Calculated properties

At the r2SCAN+rVV10 level, RbBaMnS$_4$ [P2$_1$/m] shows a net moment of 0.29 μB/atom.
At the r2SCAN meta-GGA level, SrTa2Nb2O6 [P4/mmm] shows a reflectance (450 nm) of 37 %, a reflectance (550 nm) of 42 %, a reflectance (633 nm) of 34 % and a reflectance (650 nm) of 34 %.